With DFT (r2SCAN), we obtain for Ba5CaMg6 (Immm) a Ba 5d projected DOS at the Fermi level (states/eV per Ba atom) of 1.15 and a Ca 3d projected DOS at the Fermi level (states/eV per Ca atom) of 0.72.
With DFT (r2SCAN), we obtain for Sc3MnGa2 (Cmmm) a Sc 3d projected DOS at the Fermi level (states/eV per Sc atom) of 0.83, a Mn 3d projected DOS at the Fermi level (states/eV per Mn atom) of 0.89, a Ga 4s projected DOS at the Fermi level (states/eV per Ga atom) of 0.017 and a Ga 4p projected DOS at the Fermi level (states/eV per Ga atom) of 0.27.
Calculations on ScCoRu (Imma) with DFT (r2SCAN) yield a Sc 3d projected DOS at the Fermi level (states/eV per Sc atom) of 0.34, a Co 3d projected DOS at the Fermi level (states/eV per Co atom) of 0.44 and a Ru 4d projected DOS at the Fermi level (states/eV per Ru atom) of 0.50.
Calculations on Zr4FeGa (P4/mcc) with DFT (r2SCAN) yield a Zr 4d projected DOS at the Fermi level (states/eV per Zr atom) of 0.84, a Fe 3d projected DOS at the Fermi level (states/eV per Fe atom) of 0.58, a Ga 4s projected DOS at the Fermi level (states/eV per Ga atom) of 0.028 and a Ga 4p projected DOS at the Fermi level (states/eV per Ga atom) of 0.30.
With r2SCAN+U, we obtain for FeGaRuO6 (P-31c) a Fe 3d projected DOS at the Fermi level (states/eV per Fe atom) of 0.061, a Ga 4s projected DOS at the Fermi level (states/eV per Ga atom) of 0.011, a Ga 4p projected DOS at the Fermi level (states/eV per Ga atom) of 0.012, a Ru 4d projected DOS at the Fermi level (states/eV per Ru atom) of 0.68 and an O 2p projected DOS at the Fermi level (states/eV per O atom) of 0.23.
With DFT (r2SCAN), we obtain for V5Cr (Cmmm) a V 3d projected DOS at the Fermi level (states/eV per V atom) of 1.16 and a Cr 3d projected DOS at the Fermi level (states/eV per Cr atom) of 1.02.
With DFT (r2SCAN), we obtain for Hf2Fe5GeB2 (P4/mbm) a Hf 5d projected DOS at the Fermi level (states/eV per Hf atom) of 0.25, a Fe 3d projected DOS at the Fermi level (states/eV per Fe atom) of 0.67, a Ge 4s projected DOS at the Fermi level (states/eV per Ge atom) of 0.011, a Ge 4p projected DOS at the Fermi level (states/eV per Ge atom) of 0.058 and a B 2p projected DOS at the Fermi level (states/eV per B atom) of 0.095.
Calculations on LaPd6Al4 (P-6m2) with DFT (r2SCAN) yield a La 5d projected DOS at the Fermi level (states/eV per La atom) of 0.97, a La 4f projected DOS at the Fermi level (states/eV per La atom) of 0.082, a Pd 4d projected DOS at the Fermi level (states/eV per Pd atom) of 0.24 and an Al 3p projected DOS at the Fermi level (states/eV per Al atom) of 0.49.
With DFT (r2SCAN), we obtain for Sc3Ru (Pnma) a Sc 3d projected DOS at the Fermi level (states/eV per Sc atom) of 0.66 and a Ru 4d projected DOS at the Fermi level (states/eV per Ru atom) of 0.19.
Calculations on HfTaSe4 (C2/m) with r2SCAN+rVV10 yield a Hf 5d projected DOS at the Fermi level (states/eV per Hf atom) of 0.40, a Ta 5d projected DOS at the Fermi level (states/eV per Ta atom) of 1.03 and a Se 4p projected DOS at the Fermi level (states/eV per Se atom) of 0.12.
Calculations on TiW (P21/m) with DFT (r2SCAN) yield a Ti 3d projected DOS at the Fermi level (states/eV per Ti atom) of 1.03 and a W 5d projected DOS at the Fermi level (states/eV per W atom) of 0.55.
Calculations on Hf6CoZn2 (P-62m) with DFT (r2SCAN) yield a Hf 5d projected DOS at the Fermi level (states/eV per Hf atom) of 1.19, a Co 3d projected DOS at the Fermi level (states/eV per Co atom) of 0.62 and a Zn 3d projected DOS at the Fermi level (states/eV per Zn atom) of 0.033.
Calculations on RhNbO4 (Cmmm) with DFT (r2SCAN) yield a Rh 4d projected DOS at the Fermi level (states/eV per Rh atom) of 0.35, a Nb 4d projected DOS at the Fermi level (states/eV per Nb atom) of 0.17 and an O 2p projected DOS at the Fermi level (states/eV per O atom) of 0.061.
With DFT (r2SCAN), we obtain for Sr3MgIn2 (P4/mmm) a Sr 4d projected DOS at the Fermi level (states/eV per Sr atom) of 0.58, an In 5s projected DOS at the Fermi level (states/eV per In atom) of 0.030 and an In 5p projected DOS at the Fermi level (states/eV per In atom) of 0.71.
With r2SCAN+rVV10, we obtain for UHfS4 (Imma) a U 6d projected DOS at the Fermi level (states/eV per U atom) of 0.088, a U 5f projected DOS at the Fermi level (states/eV per U atom) of 0.75, a Hf 5d projected DOS at the Fermi level (states/eV per Hf atom) of 0.25 and a S 3p projected DOS at the Fermi level (states/eV per S atom) of 0.017.
Calculations on Ir2PdZn6 (P-31m) with DFT (r2SCAN) yield an Ir 5d projected DOS at the Fermi level (states/eV per Ir atom) of 0.53, a Pd 4d projected DOS at the Fermi level (states/eV per Pd atom) of 0.12 and a Zn 3d projected DOS at the Fermi level (states/eV per Zn atom) of 0.007.
Calculations on Y6InSi2Se3 (C2/m) with r2SCAN+rVV10 yield an Y 4d projected DOS at the Fermi level (states/eV per Y atom) of 0.43, an In 5s projected DOS at the Fermi level (states/eV per In atom) of 0.004, an In 5p projected DOS at the Fermi level (states/eV per In atom) of 0.68, a Si 3p projected DOS at the Fermi level (states/eV per Si atom) of 0.27 and a Se 4p projected DOS at the Fermi level (states/eV per Se atom) of 0.040.
With r2SCAN+rVV10, we obtain for La4Bi3As (Cmmm) a La 5d projected DOS at the Fermi level (states/eV per La atom) of 0.071, a La 4f projected DOS at the Fermi level (states/eV per La atom) of 0.019, a Bi 6s projected DOS at the Fermi level (states/eV per Bi atom) of 0.00, a Bi 6p projected DOS at the Fermi level (states/eV per Bi atom) of 0.071, an As 4s projected DOS at the Fermi level (states/eV per As atom) of 0.00 and an As 4p projected DOS at the Fermi level (states/eV per As atom) of 0.041.
With DFT (r2SCAN), we obtain for Ca5Cu2Cd (I4/mcm) a Ca 3d projected DOS at the Fermi level (states/eV per Ca atom) of 0.55, a Cu 3d projected DOS at the Fermi level (states/eV per Cu atom) of 0.045 and a Cd 4d projected DOS at the Fermi level (states/eV per Cd atom) of 0.006.
With DFT (r2SCAN), we obtain for Hf3Zr2Ni2 (C2/m) a Hf 5d projected DOS at the Fermi level (states/eV per Hf atom) of 0.69, a Zr 4d projected DOS at the Fermi level (states/eV per Zr atom) of 0.99 and a Ni 3d projected DOS at the Fermi level (states/eV per Ni atom) of 0.31.
Calculations on Y2NiAl6Si4 (R-3m) with DFT (r2SCAN) yield an Y 4d projected DOS at the Fermi level (states/eV per Y atom) of 0.40, a Ni 3d projected DOS at the Fermi level (states/eV per Ni atom) of 0.13, an Al 3p projected DOS at the Fermi level (states/eV per Al atom) of 0.13 and a Si 3p projected DOS at the Fermi level (states/eV per Si atom) of 0.13.
Calculations on Ca4P (Pm-3m) with r2SCAN+rVV10 yield a Ca 3d projected DOS at the Fermi level (states/eV per Ca atom) of 0.41 and a P 3p projected DOS at the Fermi level (states/eV per P atom) of 0.13.
With DFT (r2SCAN), we obtain for Nb2MoRh (P4/mmm) a Nb 4d projected DOS at the Fermi level (states/eV per Nb atom) of 0.82, a Mo 4d projected DOS at the Fermi level (states/eV per Mo atom) of 0.32 and a Rh 4d projected DOS at the Fermi level (states/eV per Rh atom) of 0.76.
Calculations on Ba3Mg4Sn4 (Immm) with DFT (r2SCAN) yield a Ba 5d projected DOS at the Fermi level (states/eV per Ba atom) of 0.17, a Sn 5s projected DOS at the Fermi level (states/eV per Sn atom) of 0.010 and a Sn 5p projected DOS at the Fermi level (states/eV per Sn atom) of 0.12.